Calculated properties

[r²SCAN+rVV10] layered hexagonal (held flat) ZnO with Cd on 25% of the cation sites, clamped to the wurtzite phase's (0001) plane at +2% biaxial strain, one quasi-random Zn36Cd12O48 cell: mean qB(Zn) = 1.30 e, mean qB(Cd) = 1.23 e, mean qB(O) = -1.28 e